DFT results

F-terminated Si(100)-(2×1), one F per dimer atom, etch step F(g) → F (on its neighbour Si), with the surface's Si-Si parted (the first reaction of F• near the C-Si back bond of (*Si)CF3; once the site has reacted with 2 F2; C in place of the reacting Si atom), 1.18 nm² surface cell | r²SCAN+rVV10 (remark: this method missed its lab check on barriers; another bond may react more easily; no saddle was found; semilocal DFT tends to lower or remove radicals' barriers) | energy barrier from the start of the reaction path: 0.00 eV
hydroxyl-terminated β-Ga₂O₃(010), 5.8 terminal OH and 5.8 bridging OH per nm², reaction O-GaEt2* + H2O2 → O-GaEt(OEt)* + H2O (oxidant's insertion; following O-H* + GaEt3 → O-GaEt2* + C2H6; the grafted Ga is bonded to one O and one OH of the surface), 1.37 nm² surface cell | ωB97M-V//r²SCAN+rVV10 (remark: not checked against measurements; a higher saddle may lie on the way; a lower path may exist; a structure isn't fully relaxed; the barrier may be largely the molecule's release from another site) | activation energy from the adsorbed state: 2.06 eV | apparent activation energy (TS relative to the separated reactants): 0.94 eV | energy barrier of the reverse surface reaction, from adsorbed products: 5.89 eV
LaF₃(0001) surface, ligand transfer F* + SiBr(CH3)3 → Br* + SiF(CH3)3, which hands Br to a top La atom (originally bonded to 9 F), 1.33 nm² surface cell | RPBE//r²SCAN+rVV10 (remark: r2SCAN+rVV10 missed its lab check on barriers) | activation energy from the adsorbed state: 1.18 eV | energy of the transition state relative to the isolated reactants: 1.52 eV | transition-state energy relative to the adsorbed products: 0.52 eV
fluorinated wurtzite ZnO (0001) surface carrying 5.6 bridging F atoms per nm², etch step *ZnF2 + *O + HF(g) + HF(g) → *ZnF2-F + *O-H + HF(g), where F is shared with Zn and Zn (HF splitting its H-F bond over ZnF2 and O, with a second HF as the proton's relay), 1.08 nm² surface cell | RPBE//r²SCAN+rVV10 (remark: not checked against measurements; a barrierless path may exist; a higher saddle may lie on the way; the polar slab has an unscreened field; the saddle covers only a later part of the step) | activation energy from the adsorbed state: 0.58 eV | E(TS) − E(separated reactants): -0.39 eV
β-Si₃N₄(0001) (NH₂: 6.0 nm⁻², NH: 6.0 nm⁻²), etch step (*N)2(*NH)SiBr + HF(g) → (*N)2SiBrF···*NH2 (HF adding across the Si-N back bond (to *NH)), 1.50 nm² surface cell | HSE06-D3(BJ)//r²SCAN+rVV10 (remark: r2SCAN+rVV10 missed its lab check on barriers; a higher saddle may lie on the way) | activation energy from the adsorbed state: 1.70 eV
bare anatase TiO2(101), reaction AlCl3 → AlCl2* + Cl* (dissociative adsorption), 1.16 nm² cell | HSE06-D3(BJ)//r²SCAN+rVV10 (remark: r2SCAN+rVV10 missed its lab check on barriers) | activation energy from the adsorbed state: 0.95 eV | ΔE‡ relative to separated reactants: -1.91 eV | E_a,rev: 0.86 eV
otherwise clean InN(112̄0) surface, reaction OH* → O* + H* (decomposition of an adsorbed fragment; the group's H moves to a surface N atom that is three or more bonds from its site, and its O atom bonds to a surface In atom that is two bonds from its site) at two bonded surface atoms (In-OH and N-H), 1.40 nm² surface cell | HSE06-D3(BJ)//r²SCAN+rVV10 (remark: r2SCAN+rVV10 missed its lab check on barriers; the reference surface relaxed to a lower form) | activation energy: 0.89 eV | E_a,rev: 0.24 eV
ZnSnO₃ in non-crystalline form, reaction Sn-O + NH3 → Sn-NH2 + H-O of one molecule with one Sn-O bond, for one 2.03 Å Sn–O linkage taken as typical, its attacked Sn having 6 bonds to O and its outgoing O having 1 to Zn and 2 to Sn, at 106° and 128° to the linkage | r²SCAN on r²SCAN+rVV10 geometries (remark: barely checked against measurements; a learned potential made the glass; other bonds change too; probably about 0.2 eV too low, to judge by coupled cluster on molecules; the search is unsure in glasses with a metal; includes the molecule's move from another atom, where it may react more easily; a higher saddle may lie on the way) | ΔE‡ relative to the molecule's lowest minimum beside the bond: 1.28 eV
GeSe in non-crystalline form, reaction Ge-Ge + H2O → Ge-OH + H-Ge of one molecule with one Ge-Ge bond, cleaving one typical 2.56 Å bond, attacked Ge center with 1 Se and 2 Ge ligands, leaving Ge with 1 Se and 3 Ge, angles to the bond at the leaving atom 98°, 128° and 132° | r²SCAN on r²SCAN+rVV10 geometries (remark: barely checked against measurements; a learned potential made the glass; other bonds change too; probably about 0.2 eV too low, to judge by coupled cluster on molecules; includes the molecule's move from another atom, where it may react more easily; the attacked bond doesn't fully break) | ΔE‡ relative to the molecule's lowest minimum beside the bond: 1.70 eV
(101) surface of α-cristobalite SiO₂ with 4.9 Q³ silanols per nm², reaction Zr-O-H* + Zr(NMe2)4 → Zr-O-Zr(NMe2)3* + HNMe2 (next cycle's ligand exchange; following O-H* + ZrCl4 → O-ZrCl3* + HCl and then O-ZrCl3* + H2O → O-ZrCl2(OH)* + HCl and then O-ZrCl2(OH)* + H2O → O-ZrCl(OH)2* + HCl and then O-ZrCl(OH)2* + H2O → O-Zr(OH)3* + HCl; the grafted Zr is bonded to one O and one OH of the surface), 1.63 nm² supercell | rev-vdW-DF2//r²SCAN+rVV10 (remark: r2SCAN+rVV10 missed its lab check on barriers) | activation energy from the adsorbed state: 0.09 eV | ΔE‡ relative to separated reactants: -1.76 eV | reverse energy barrier from the product state before desorption: 0.96 eV | overall E_a (max. rise from any state to a later state, incl. desorption): 1.28 eV
otherwise clean GaAs(110) surface, reaction CH3* + H* → CH4(g) (recombinative desorption) at two bonded surface atoms (Al-CH3 and As-H), 1.35 nm² surface cell | RPBE//r²SCAN+rVV10 (remark: r2SCAN+rVV10 missed its lab check on barriers; a higher saddle may lie on the way) | activation energy: 1.37 eV | energy barrier of the reverse surface reaction, from adsorbed products: 1.61 eV
ZrO₂(1̄11) (monoclinic phase, bare surface), etch step *ZrF + HF(g) → *ZrF-F + H (on 1 O), where F is shared with Zr (HF splitting its H-F bond; once the site has reacted with 1 HF), 1.33 nm² surface cell | HSE06-D3(BJ)//r²SCAN+rVV10 (remark: not checked against measurements; a higher saddle may lie on the way; the saddle covers only a later part of the step) | energy barrier from the start of the reaction path: 0.13 eV | energy of the transition state relative to the isolated reactants: -1.38 eV | effective barrier, defined as the largest rise from any state to a later state: 0.13 eV
otherwise H-passivated Ge(001)-2×1 surface, reaction SiH3Cl(g) → SiH3* + Cl* (dissociative adsorption; SiH3 goes to the Ge atom and Cl to the Sn atom) at the two atoms of one dimer (bare Ge and bare Sn), 2.56 nm² surface cell | HSE06-D3(BJ)//r²SCAN+rVV10 with a ωB97M-V cluster correction (remark: r2SCAN+rVV10 missed its lab check on barriers; a lower path may exist) | activation energy from the adsorbed state: 0.86 eV | apparent activation energy (TS relative to the separated reactants): 0.22 eV | E_a,rev: 1.78 eV | energetic span of the reaction path (largest rise from any state to a later one): 0.86 eV
amorphous Al2O3 with 7.2 F per nm², ligand transfer F* + GeCl4 → Cl* + GeFCl3, which hands Cl to a top Al atom (originally bonded to 2 O and 2 F), 1.11 nm² cell | RPBE//r²SCAN+rVV10 (remark: r2SCAN+rVV10 missed its lab check on barriers; a lower path may exist; one patch of a glass that a learned potential made; the surface is metastable, as it has a lower form) | activation energy from the adsorbed state: 0.83 eV | energy of the transition state relative to the isolated reactants: 1.04 eV | transition-state energy relative to the adsorbed products: 0.37 eV | overall activation barrier including product desorption (maximum energy increase from any state to a subsequent one): 1.04 eV
NH₂/OH/NH-terminated a-Si₂N₂O (1.7, 3.4 and 3.4 groups/nm², respectively), etch step (*N)(*O)2Si(NH2) + HCl(g) → (*N)(*O)SiCl(NH2) + *OH (HCl breaking the Si-O back bond), reacting Si: initial d(Si-O) = 1.63, 1.64 Å, d(Si-N) = 1.71, 1.72 Å, 1.63 Å bond broken, 1.18 nm² supercell | r²SCAN+rVV10 (remark: this method missed its lab check on barriers; a higher saddle may lie on the way; a proton is already shared or passed in the adsorbed state; its edge-sharing tetrahedra may be unusually reactive; one patch of a glass that a learned potential made; one site of one small amorphous model; the saddle covers only a later part of the step; the surface is metastable, as it has a lower form) | activation energy from the adsorbed state: 1.25 eV
La₂Hf₂O₇ in non-crystalline form, reaction La-O + H2O → La-OH + H-O of one molecule with one La-O bond, for one 2.42 Å bond chosen for a low-energy transition state, attacked La bonded to 6 O, leaving O bonded to 1 Hf and 2 La at 104° and 131° to that bond | r²SCAN+rVV10 (remark: barely checked against measurements; a learned potential made the glass; other bonds change too; probably about 0.2 eV too low, to judge by coupled cluster on molecules; the search is unsure in glasses with a metal; next to no barrier is left with zero-point energy; the attacked bond doesn't fully break) | ΔE‡ relative to the molecule's lowest minimum beside the bond: 0.08 eV